Simulation summary

Compound; System; Method; Remark; Ground-state Bader charge of Mo [e]; Bader charge on Mo in the core-hole state, including the charge of the hole [e]; Range of initial-state Mo 3d5/2 core-level shifts among like atoms (max − min) [eV]
O-covered Mo(110) (0.50 ML, threefold sites, 2×1); "surface Mo atom (bonded to O and 10 Mo, and to F of the adsorbate; 1.1 Å below the adsorbate-free surface's top heavy atom; one of 4 alike) beside reacted MoF6 (split into F4Mo (on Mo and O) and 2 × F (on Mo)), coverage 0.89 per nm²"; r²SCAN on r²SCAN+rVV10 geometries; other products may be lower; 0.57; 0.13; 0.16